Calculated properties

We ran PET-MAD-S 1.6 (machine-learned potential) on CsLi2AsBr6 in R-3 and found that its minimum optical phonon frequency ω_min at the Γ point (imaginary modes negative) is 32.98 cm-1.
When Zn2CdGe3As6 in C2 is calculated with DFT (PBEsol), the minimum optical phonon frequency ω_min at the Γ point (imaginary modes negative) is 52.25 cm-1.
When WTiO4 in Imm2 is calculated with HSE12, the minimum optical phonon frequency ω_min at the Γ point (imaginary modes negative) is 117.8 cm-1.
We ran DFT (PBEsol) on the Au-Cu compound Au₇Cu in Fmmm and found that its minimum optical phonon frequency ω_min at the Γ point (imaginary modes negative) is 41.77 cm-1.